DFT results

Compound & Space group & System & Functional & Result \\
\hline
Pd4BiSb12 & Im-3 & - & r2SCAN meta-GGA & G-modulus 23 GPa; modulus of elasticity in tension 63 GPa \\
NaGaTi2O6 & Amm2 & no spin & r2SCAN meta-GGA & E$_{f}$ -2.79 eV/atom \\
monoclinic BaP$_{3}$ & C2/m & - & r2SCAN meta-GGA & calculated density 3.82 g/cm^3; cohesive energy 3.89 eV/atom \\
triclinic Cl$_{2}$Hg$_{7}$O$_{6}$ & P$\bar{1}$ & - & r²SCAN+D4 & calculated density 9.27 g/cm^3 \\